First-principles data

At the PBEsol on r²SCAN geometries level, Cd diffusion via vacancies in NiSi (nickel monosilicide) (#62) (on Si's site, paired with a vacancy of Si, axes b < a < c, rich limits set by the pure elements or spontaneous vacancies, ignoring other compounds) (remark: the same calculation in r2SCAN missed its lab check; an upper bound; diffusion in real samples may be far faster) shows a Q with thermal equilibrium vacancies (Ni-rich limit) of 2.43 eV and a Q with thermal equilibrium vacancies (Si-rich limit) of 3.61 eV.
At the r²SCAN ΔSCF on HSE06 geometries level, a Si atom (bonded to 3 O at 1.60 to 1.68 Å and 1 Si at 2.34 Å; 3.3 Å from the defect's centre; 1.2 Å into the amorphous SiO2 from the interface) at an O vacancy with added Cl (charge -1; 0.1 Å into the amorphous SiO2 from the interface) in a stack of orthorhombic Hf0.5Zr0.5O2(100) on amorphous SiO2 (remark: atoms' shifts narrowly missed their lab check; one small model of the interface; the alloy is an ordered stand-in; includes a wider rearrangement of the stack; atoms move off their sites; the frozen core made Si's shifts 12% too large in test molecules) shows a defect-induced shift in the Si 2p binding energy of the same atom of -1.04 eV.
At the r²SCAN+rVV10 with HSE06 band edges level, Pb replacing As in monoclinic arsenic triselenide (on the 4e site with 3 Se neighbours at a mean 2.43 Å, with the pure elements as reservoirs) (remark: not checked against measurements) shows a formation energy with the Fermi level at midgap of -0.44 eV and a stable charge state q at midgap EF of -1 e.
At the r2SCAN level, substitutional Se replacing the dangling-bond N of the Ga3 back-bonded site near a SiO2–polar GaN interface (1.1 Å into the GaN from interface 2, the N face, (000-1), of GaN against SiO2) (remark: one site in one model; one charge is only metastable; the same calculation in HSE06 missed its lab check) shows an E(+1/0) − EV, with EV of GaN of -0.02 eV.
According to r2SCAN, interstitial Li at the core of the 30° Shockley partial dislocation with As core atoms in GaAs (gallium arsenide) (#216) (Burgers vector 1/6⟨112⟩, line along ⟨110⟩, glide plane (111), core structure: glide set, with its core atoms paired along the line, one defect per 16.0 Å of line) has a dNN(Li), bulk, q = +1 of 2.50 Å and a q_Löwdin(Li), bulk, defect charge +1 of 0.76 e.
At the transition-state theory on r²SCAN+rVV10 level, the reaction Si-H + HBr → Si-Br + H2 of one molecule with one Si-H bond in a-SiC:H (42 at.% H, Si40C44H60) (at one 1.48 Å bond picked as typical, with the attacked Si bonded to 1 H, 1 C and 2 Si, and the leaving H to 1 Si) (remark: not checked against measurements; the glass is a bond-switching model; other bonds change too; the highest of 2 saddles; the molecule is no longer intact at the start; a higher saddle may lie on the way; no tunnelling or back reaction) shows a log10 of the pre-exponential factor in s⁻¹ at 25 °C, including the zero-point contribution of 13.0, a log10 of the rate constant in s⁻¹ from the pre-reaction complex at 400 °C of -1.9, a log10 of the pre-exponential factor in s⁻¹ at 400 °C, including the zero-point contribution of 13.0, a log10 of the rate constant in s⁻¹ from the pre-reaction complex at 900 °C of 4.6 and a log10 of the pre-exponential factor in s⁻¹ at 900 °C, including the zero-point contribution of 13.1.
At the PBEsol with a finer k-mesh on r²SCAN+rVV10 geometries level, a ferroelectric Pca2_1 Hf0.5Zr0.5O2(001) film sandwiched between W(110) electrodes under short-circuit conditions (8 cation planes thick, ordered alloy, bcc W strained to fit the film, abrupt single-domain model, polarization counted from cubic fluorite, polarized from bottom to top, with one added H atom in the top electrode, one per 79 Å², neutral cell) (remark: not checked against measurements) shows an added-H formation energy with H2 at 0 K as reference, no corrections of 0.27 eV.
At the PBE0-D3(BJ)/SMD//B3LYP-D4 level, the aqueous oxidation of the Si-Si bond of Si(SiH3)F2-SiH3 (a cluster model of silicon) by H2O2 (4 further explicit waters, etchant at 1 mol/L, multistep oxidation) (remark: this method missed its lab check) shows a free energy of the pre-reaction complex with respect to the isolated reactants at 25 °C of 28.1 kJ/mol, a ΔG_TS1 referenced to the separate reactants (Si–O bond making and H transfer, T = 25 °C) of 34.4 kJ/mol, a Gibbs free energy of the intermediate (adduct) relative to the separated reactants at 25 °C of 33.9 kJ/mol, a free energy of the second transition state (Si–O bond forming, Si–Si and O–O bonds breaking, hydrogen transfer) with respect to the isolated reactants at 25 °C of 45.7 kJ/mol and a Gibbs free energy of the product complex relative to the separated reactants at 25 °C of -497.0 kJ/mol.
At the rev-vdW-DF2 level, N2O* → NO* + N* on Rh(111) with 2.5 Me-amd per nm² (1.57 nm² cell, Me-amd: N,N'-dimethylacetamidinate) (remark: this method missed its lab check on clean surfaces' barriers; the clean surface's cell may differ in width) shows a ΔΔE_TS (covered − clean, each vs. gas phase) of -0.27 eV.
According to harmonic transition-state theory on optB88-vdW//rev-vdW-DF2, Mo(CO)6(ads) → Mo(CO)5(ads) + CO(ads) on Si-terminated MoSi2(112) (tetragonal phase) precovered with 19.4×10¹⁴ Mo atoms/cm² (1.65 nm² cell) (remark: the same calculation in rev-vdW-DF2 missed its lab check on clean surfaces' barriers; only an estimate, as no saddle converged; may be too fast, as any rise to the separated fragments isn't counted) has a log10 of the reactive uptake coefficient per gas-surface collision at T = 300 °C of 0.0.
At the HSE06 on r²SCAN geometries level, BAs (F-43m) with Sn on 3.12% of the B sites (1.1×10²¹ cm⁻³) (periodic array of neutral dopants, at the undoped r2SCAN lattice, no spin-orbit coupling) (remark: not checked against measurements) shows a Fermi energy measured from the bottom of the conduction band for rigid filling of the undoped host bands with as many electrons of 0.307 eV and a N(EF) of the undoped host with rigid bands filled to the same electron concentration of 6.7e+21 per eV per cm³.
At the r²SCAN+rVV10 level, the perovskite modification of LaLuO3 ((110) film at +2% biaxial strain, space group Pnma, pseudocubic axes a ≤ b) (remark: not checked against measurements) shows a unit-cell edge length a of 4.141 Å, a lattice constant b of 4.141 Å, a unit-cell dimension c of 4.233 Å, a volume per f.u. of 72.50 Å3, a mean metal–anion–metal bridging angle between octahedra of 142.9 degrees and a maximum lattice angle deviation from 90° of 2.6 degrees.
At the rev-vdW-DF2//r²SCAN+rVV10 level, SiMe3Cl adsorbed on bare tetragonal SrTiO3(001), TiO2-ended (coverage 0.83 per nm², intact) (remark: not checked against measurements; the real surface's reconstruction is left out; at best metastable, as a reacted form is lower in r2SCAN+rVV10) shows an E_slab+ads − E_slab − E_ads,free of -0.65 eV.
According to r²SCAN+rVV10, an extra oxygen atom in an interstitial position near the boundary between HfO2 (amorphous) and MoS2 (monolayer) (0.1 Å into the monolayer MoS2 from interface 2, bonded to 3 Hf at charge +2, bonded to 3 Hf at charge -2) (remark: one site in one model; includes a wider rearrangement of the stack; the defect moves or rebonds away from this site; its depth differs with its charge; the same calculation in HSE06 missed its lab check) has an effective electron correlation energy, U_eff, of the defect in charge state -1 of -1.48 eV.
At the r²SCAN with semicore states level, an In atom (bonded to 5 O at 2.11 to 2.30 Å) in a-InZnO (In:Zn = 2:1) (defect-free, quenched sample 3) (remark: such values missed their lab check, which had only other elements; a learned potential made the glass) shows a quadrupole coupling constant C_Q of ¹¹⁵In of -93 MHz.
According to B3LYP-D4/C-PCM, the first intermediate in the aqueous cleavage of the Si-C bond of Si(OH)F2-CH2SiH3 (a cluster model of SiC or SiCO) by two HF (3 further explicit waters, etchant at 1 mol/L, its parts already together, associative path; at this point: adduct) has a Si(central)–C(leaving) bond length of 1.851 Å.
At the r²SCAN molecular dynamics level, the recoil ejection of GeCl from the surface of Si0.5Ge0.5(100)-(2×1), with one H on each dimer atom, then modified (H replaced by Cl: 4.9 per nm²) (kick along the outward normal to the group GeCl as a whole, which has 2 Ge-Si and 1 Ge-Ge bonds to the surface and whose Ge lies 2.10 Å below the highest atom, 1.22 nm² cell at 0 K, one trajectory after a recoil of 7.221 eV) shows a backward pull on the GeCl unit 185.59 fs into the trajectory of 0.59 eV/Å.
At the rev-vdW-DF2//r²SCAN+rVV10 level, acetic acid adsorbed on bare rutile GeO2(110) (coverage 0.93 per nm², reacted: split into C2H3O2 (on Ge) and H (on O), 1 O-H bond opened) (remark: depends on the slab's thickness; other products may be lower) shows an adsorption energy of the reacted state relative to the gas-phase molecule (negative if exothermic) of -2.24 eV.
At the r2SCAN level, an O atom (bonded to 1 In and 2 Zn; to 1 In and 3 Zn without the defect; 3.45 Å from the defect) at interstitial H (charge +1; as a hydroxyl; nearest metals Zn at 2.3 Å, In at 2.7 Å, Zn at 2.8 Å, In at 2.9 Å and Zn at 3.0 Å) in amorphous In-Zn oxide (In:Zn = 1:2) (remark: not checked against measurements; a learned potential made the glass; includes a lasting rearrangement of the glass; without the cell's charged background, about 0.2 eV higher per unit of positive charge; with the core hole its sign may differ) shows an initial-state O 1s core-level shift (CLS) from the mean O binding energy in the defect-free film of -0.28 eV and a defect-induced initial-state shift in the O 1s binding energy of the same atom of 0.05 eV.
At the r²SCAN+rVV10 level, the clean InP(110) surface with an adsorbed Ni_3 cluster (lowest form found, including any reaction with the surface) (remark: this method missed its lab check; an atom lies within the surface; it reacts with the surface, and a lower structure may well be missing) shows an Eb = [n E_adatom/slab − E_cluster/slab − (n − 1) E_slab]/n of 0.52 eV.
At the r²SCAN on HSE06 geometries level, a W–O defect pair (W_Hf–O_i) in HfZrO4 (HZO) (#7) (polar orthorhombic phase, Hf and Zr in alternate (001) planes, charge -1, spin 1/2, about C1 symmetry, nucleus: Zr with 7 O at 2.05 to 2.28 Å, 3.48 Å from the atom with the most spin) (remark: hardly checked against measurements for such a metal; the isotropic part lacks core polarization; in a test radical the isotropic part was over 25% off the all-electron value) shows a ⁹¹Zr anisotropic hyperfine coupling constant b (A∥ = a + 2b) of -0.83 MHz.
According to optB88-vdW//rev-vdW-DF2, the reaction MoO2(acac)2* → MoO(acac)2* + O* on Mo(110) precovered with 24.0 B per nm² (1.75 nm² cell, acac: acetylacetonate) (remark: the same calculation in rev-vdW-DF2 missed its lab check on clean surfaces' barriers; the barrier may be too high, as the path starts above the reactants' lowest state; the search may have missed a lower arrangement of the layer; it binds differently on the clean surface) has a ΔΔE_TS (covered − clean, each vs. gas phase) of 4.02 eV.
According to harmonic transition-state theory on RPBE//rev-vdW-DF2, AlI3* dissociation to AlI2* and I* on the Al/Co-terminated CoAl(110) surface at a preadsorbed PF3 coverage of 3.3 nm⁻² (0.91 nm² cell) (remark: the layer rearranges into a higher form than its reference, and a lower one may exist; may be too fast, as any rise to the separated fragments isn't counted) has a log10 of the reactive sticking coefficient at 300 °C, neglecting site blocking by the layer of -11.4.
At the r²SCAN molecular dynamics level, the Si primary knock-on atom (PKA) in SiO2 (silica) (α-quartz structure, bonded to 4 O, 180-atom cell at 0 K, kicked along [-0.06 -0.94 1 0.29], 48° from pointing at a bonded neighbour, on a line that passes 1.2 Å from the O atom 1.1 Å ahead, one trajectory after a recoil of 35.7 eV) shows a primary knock-on atom (PKA) kinetic energy Ek at a simulation time of 3.59 fs of 29.18 eV, a primary knock-on atom (PKA) kinetic energy Ek at a simulation time of 5.07 fs of 25.22 eV, a primary knock-on atom (PKA) kinetic energy Ek at a simulation time of 7.46 fs of 20.97 eV, a primary knock-on atom (PKA) kinetic energy Ek at a simulation time of 11.05 fs of 17.88 eV, a primary knock-on atom (PKA) kinetic energy Ek at a simulation time of 17.09 fs of 13.79 eV and a primary knock-on atom (PKA) kinetic energy Ek at a simulation time of 25.19 fs of 10.09 eV.